First-principles data

formula; symmetry; system; method; result
LaP5O14; P21/c; -; r²SCAN; "mean vibrational wavenumber of the La sublattice 135 cm⁻¹; mean vibrational wavenumber of the P sublattice 638 cm⁻¹; mean vibrational wavenumber of the O sublattice 526 cm⁻¹"
NbV₃O₁₀; P4̄m2, tetragonal; holes in the valence band; HSE06+SOC; "S at carrier concentration 1e+18 cm⁻³ and T = 900 K 740 μV/K; S at carrier concentration 1e+19 cm⁻³ and T = 900 K 542 μV/K; S at carrier concentration 1e+20 cm⁻³ and T = 900 K 345 μV/K; S at carrier concentration 1e+21 cm⁻³ and T = 900 K 160 μV/K"